DFT results

At the r2SCAN+rVV10 level, Sc-doped polar orthorhombic HfO2 (Pca2₁) with Sc on 6.25% of cation sites and charge-compensating vacancies on 1.56% of O sites ((001) thin film, in-plane biaxial strain -1%, one Hf30Sc2O63 quasirandom supercell, homogeneous ferroelectric switching along the polar/spacer layer-exchange path) shows a volume per cation site (at the transition state) of 32.65 Å³ and a calculated band gap (at the transition state) of 4.51 eV.
According to r2SCAN+rVV10, polar o-phase (Pca21) Hf0.5Zr0.5O2 containing uncompensated O vacancies at a site concentration of 1.56% (-2% biaxially strained (111) film, disorder represented by a single Hf16Zr16O63 SQS, concerted polarization flip via Pbcm as the oxygens pass between cations from one side of their plane to the other) has a volume per cation site (at the transition state) of 32.02 Å³ and a calculated band gap (at the transition state) of 2.21 eV.
According to r2SCAN+rVV10, Ba-doped polar orthorhombic Hf0.5Zr0.5O2 (Pca2₁) with Ba on 6.25% of cation sites and charge-compensating vacancies on 3.12% of O sites (+2% biaxially strained (111) film, disorder represented by a single Hf15Zr15Ba2O62 SQS, concerted polarization flip via Pbcm as the oxygens pass between cations from one side of their plane to the other) (remark: the polar phase is strongly distorted) has a volume per cation site (at the transition state) of 34.44 Å³ and a calculated band gap (at the transition state) of 3.98 eV.
At the r2SCAN+rVV10 level, rock-salt GaN co-doped with 8.33 at.% Be and 8.33 at.% Sn (cation basis) (zero external stress, random alloy modelled by one Ga40Be4Sn4N48 SQS) shows a volume per cation site of 19.15 Å³.
According to r2SCAN+rVV10, polar orthorhombic (Pca21) Hf0.5Zr0.5O2 with La on 12.5% of the cation sites and compensating vacancies on 3.12% of the O sites ((111) film at 0% biaxial strain, one quasi-random Hf14Zr14La4O62 cell, uniform polarization reversal with oxygen crossing the cation planes, through Pbcm) (remark: includes an atom's hop to another site) has a volume per cation site (at the transition state) of 34.61 Å³ and a calculated band gap (at the transition state) of 3.44 eV.
At the r2SCAN+rVV10 level, polar orthorhombic (Pca21) Hf0.75Zr0.25O2 with Ti on 3.12% of the cation sites (stress-free, one quasi-random Hf23Zr8TiO64 cell, uniform polarization reversal with oxygen crossing the cation planes, through Pbcm) shows a volume per cation site (at the transition state) of 32.35 Å³ and a calculated band gap (at the transition state) of 3.58 eV.
At the r2SCAN+rVV10 level, layered hexagonal (held flat) Zn0.67Mg0.33O with S on 2.08% of the anion sites (stress-free, one quasi-random Zn32Mg16O47S cell) shows a volume per cation site of 22.53 Å³ and a c/a ratio of 1.269.
According to r2SCAN+rVV10, polar orthorhombic (Pca21) HfO2 with N on 3.12% of the anion sites and compensating vacancies on 1.56% of the O sites ((111)-oriented film under -2% in-plane biaxial strain, Hf32O61N2 cell, homogeneous switching through the tetragonal structure) (remark: the tetragonal structure is distorted) has a volume per cation site (at the transition state) of 32.98 Å³ and a calculated band gap (at the transition state) of 4.10 eV.
At the r2SCAN+rVV10 level, polar orthorhombic (Pca21) ZrO2 with La on 6.25% of the cation sites and compensating vacancies on 1.56% of the O sites (clamped to the polar phase's (111) plane at +3% biaxial strain, in its own lowest orientation, one quasi-random Zr30La2O63 cell) shows a volume per cation site of 35.51 Å³ and a mean in-plane stress (positive if tensile) of 6.7 GPa.
According to r2SCAN+rVV10, layered hexagonal (held flat) BeO with Mg on 16.7% of the cation sites (stress-free, one quasi-random Be40Mg8O48 cell) has a volume per cation site of 16.43 Å³ and a c/a ratio of 1.718.
According to r2SCAN+rVV10, layered hexagonal (held flat) AlN with Ca on 16.7% of the cation sites and Ge on 16.7% of the cation sites (stress-free, one quasi-random Al32Ca8Ge8N48 cell) has a volume per cation site of 21.73 Å³ and a c/a ratio of 1.277.
According to r2SCAN+rVV10, Na-doped polar orthorhombic ZrO2 (Pca2₁) with Na on 6.25% of cation sites and charge-compensating vacancies on 4.69% of O sites (zero external stress, random alloy modelled by one Zr30Na2O61 SQS) has a volume per cation site of 34.12 Å³ and a mean polar displacement of the anions from their fluorite sites of 0.252 Å.